Computed values

When VWO5 (P-1) is calculated with derived from displacements and Berry phases for the dielectric response (r2SCAN+U), the lowest polar vibration is 221 cm⁻¹.